Simulation summary

crystal  symmetry  theory  relative energy E_rel (reference: I-43d structure) [meV atom⁻¹]
Hf3N4  R-3m  LDA  60.75